Calculated properties

compound & space group & system & theory & remark & result \\
\hline
TaN & P-62m & migration of the hydrogen interstitial & PBEsol on rescaled r²SCAN geometries & not checked against measurements & [001] migration barrier ΔE_mig without zero-point vibrational energy (ZPVE) 2.21 eV; diffusion barrier along [001] with r2SCAN zero-point correction 2.18 eV \\
CuAl2 & I4/mcm & migration of the phosphorus interstitial & DFT (r2SCAN) & not checked against measurements & [001] migration barrier ΔE_mig without zero-point vibrational energy (ZPVE) 0.50 eV; ZPE-corrected diffusion barrier along [001] 0.48 eV \\